Calculated properties

Crystal; Symmetry; System; Functional; Remark; Result
ScInN2; P4/mmm; (110) surface, 9.1 Å film; DFT (PBE); doubtful: it includes the strain energy of another functional's geometry; surface energy 0.87 J/m2
orthorhombic BN; Fmm2; neutral V_N, supercell size: 24 atoms; DFT-LDA; doubtful; "net spin moment of the cell 0.453 μB; largest spin moment on one atom 0.115 μB"
orthorhombic Rb₂S₃; Cmc2₁; (100) slab, 14.7 Å thin film; PBE+D3(BJ); -; electron affinity 3.09 eV
rhombohedral ordered Ga₀.₂₅Al₀.₇₅Sb; R3m; (11-20) slab, 6.6 Å thin film; DFT (PBE); -; surface energy 0.54 J/m2